Simulation summary

According to r2SCAN-L, Be2PH in Pmc21, No. 26 has an average absolute chemical shielding of phosphorus-31 of 765 ppm and a spread of ³¹P isotropic shieldings across sites of 41 ppm.
At the r2SCAN-L level, Be4P2S in I-4m2, No. 119 (element: P) shows an average absolute chemical shielding of phosphorus-31 of 759 ppm and a spread of ³¹P isotropic shieldings across sites of 0 ppm.